Computed values

Ag2TaAsO6 in R-3 / DFT-PBE (remark: without LO-TO splitting) / highest optical phonon frequency at Γ 808 1/cm
Sr3MgFe2O6 in P4/mmm, No. 123 / PET-OMat-S (machine-learned potential) (remark: without LO-TO splitting) / highest optical phonon frequency at Γ 539 1/cm
La2WO6 in I-42m, No. 121 / PET-OMAD-S (machine-learned potential) (remark: without LO-TO splitting) / highest optical phonon frequency at Γ 943 1/cm
CaTiGa4 in P6/mmm, No. 191 / PET-OMat-S (machine-learned potential) (remark: without LO-TO splitting) / highest optical phonon frequency at Γ 222 1/cm
ordered CuIn0.5Al0.5O2 in P-3m1, No. 164 / MACE-MPA-0 (machine-learned potential) (remark: without LO-TO splitting) / highest optical phonon frequency at Γ 711 1/cm
K2TeBr6 in Fm-3m, No. 225, 2 GPa / DFT (LDA) (remark: without LO-TO splitting) / highest optical phonon frequency at Γ 221 1/cm
ordered In0.5Al0.5Sb in P-4m2, No. 115, +2.4% strain along the [001] axis, no transverse cell relaxation / DFT-PBE (remark: without LO-TO splitting) / highest optical phonon frequency at Γ 294 1/cm
ZnI2, 2D slab / vdW-DF-C09 (remark: without LO-TO splitting) / highest optical phonon frequency at Γ 238 1/cm